| compound | system | functional | remark | result |
|---|---|---|---|---|
| the reaction SiH2CH3* → SiHCH3* + H* on Co/Si-terminated CoSi(100) | - | optB88-vdW//rev-vdW-DF2 | the same calculation in rev-vdW-DF2 missed its lab check | activation barrier from the adsorbed reactant 0.18 eV |
| reaction chain-C6* → 2 CCC* on Al-terminated γ-TiAl(110) | chain-C6: a chain of bare carbon atoms | optB88-vdW//rev-vdW-DF2 | the same calculation in rev-vdW-DF2 missed its lab check | activation barrier from the adsorbed reactant 1.36 eV |
| the reaction cyclo[CH2CH2CH2CHCH]* → cyclo[CH2CH2CHCHCH]* + H* on Ni-terminated δ-Ni2Si(100) (axes b < a < c) | - | rev-vdW-DF2 | this method missed its lab check | activation barrier from the adsorbed reactant 0.88 eV; energy of the transition state relative to the gas-phase reactant -0.69 eV |
| the reaction cyclo[CH(SiCl)CHCHCHCH]* → cyclo[CH(Si)CHCHCHCH]* + Cl* on Si-terminated NbSi2(10-12) | - | optB88-vdW//rev-vdW-DF2 | the same calculation in rev-vdW-DF2 missed its lab check; the barrier may be too low, as DFT didn't follow the whole path | activation barrier from the adsorbed reactant 0.50 eV |
| MoBr4* dissociation to MoBr3* + Br* on N/Mo(110) with 8.0 N atoms/nm² | 1.12 nm² surface supercell | optB88-vdW//rev-vdW-DF2 | the same calculation in rev-vdW-DF2 missed its lab check on clean surfaces' barriers; the layer rearranges into a higher form than its reference, and a lower one may exist; an adsorbed state may be short-lived; it may split as it lands; the saddle has no imaginary mode on a rigid slab | activation barrier from the adsorbed reactant 0.46 eV |
| SiO* → O* + Si* on the Si-terminated C54-TiSi2(111) surface | - | RPBE//rev-vdW-DF2 | - | activation barrier from the adsorbed reactant 0.40 eV; energy of the transition state relative to the gas-phase reactant -1.31 eV |
| MoO2Cl2* → MoO2Cl* + Cl* on Si-terminated tetragonal MoSi2(112) with 4.8 Cl/nm² preadsorbed | 1.24 nm² surface supercell | rev-vdW-DF2 | this method missed its lab check on clean surfaces' barriers; the surface itself rearranges; the layer rearranges into a higher form than its reference, and a lower one may exist | activation barrier from the adsorbed reactant 0.17 eV; energy of the transition state relative to the gas-phase reactant -1.21 eV; energy of the transition state less that on the clean surface, both relative to the gas 1.56 eV |
| *AlH2I → *AlHI + *H on the Al/Co-terminated CoAl(110) facet | - | r²SCAN+rVV10//rev-vdW-DF2 | the same calculation in rev-vdW-DF2 missed its lab check; the slab's lower magnetic state isn't used | activation barrier from the adsorbed reactant 0.01 eV; energy of the transition state relative to the gas-phase reactant -4.13 eV |
| the reaction SiClCH3* → CH3* + SiCl* on Si-terminated CoSi2(111) | - | optB88-vdW//rev-vdW-DF2 | the same calculation in rev-vdW-DF2 missed its lab check | activation barrier from the adsorbed reactant 1.41 eV |
| breakdown of CHCN already adsorbed on copper (111) into CH* and CN* | - | rev-vdW-DF2 | this method missed its lab check | activation barrier from the adsorbed reactant 1.51 eV |
| dissociation of adsorbed CH3OH into adsorbed CH3O and H on CO-precovered Rh(111) (9.9 CO per nm²) | 1.01 nm² surface supercell | RPBE//rev-vdW-DF2 | the barrier may be too high, as the path starts above the reactants' lowest state; the reactant is unbound in this method, so this means little | activation barrier from the adsorbed reactant 1.48 eV |
| the reaction BBB* → B2* + B* on Al-terminated θ-CuAl2(001) | - | optB88-vdW//rev-vdW-DF2 | the same calculation in rev-vdW-DF2 missed its lab check; the saddle has no imaginary mode on a rigid slab | activation barrier from the adsorbed reactant 0.69 eV |
| the reaction SiFI* → SiF* + I* on Ru/Si-terminated CsCl-type RuSi(110) | - | r²SCAN+rVV10//rev-vdW-DF2 | the same calculation in rev-vdW-DF2 missed its lab check | activation barrier from the adsorbed reactant 0.06 eV |
| decomposition of the PO adsorbate to O and P adatoms on mixed Al/Rh-terminated RhAl(110) | - | RPBE//rev-vdW-DF2 | - | activation barrier from the adsorbed reactant 0.71 eV |
| breakdown of Ru(CH2CHCHCH2)(CO)3 already adsorbed on ruthenium (0001) into Ru(CO)3* and CH2CHCHCH2* | - | r²SCAN+rVV10//rev-vdW-DF2 | the same calculation in rev-vdW-DF2 missed its lab check | activation barrier from the adsorbed reactant 0.38 eV; energy of the transition state relative to the gas-phase reactant -4.51 eV |
| the reaction Ta(C2H5)Br4* → TaBr4* + C2H5* on Al-terminated Al3Ta(110) | - | optB88-vdW//rev-vdW-DF2 | the same calculation in rev-vdW-DF2 missed its lab check; the barrier may be too low, as DFT didn't follow the whole path | activation barrier from the adsorbed reactant 0.18 eV |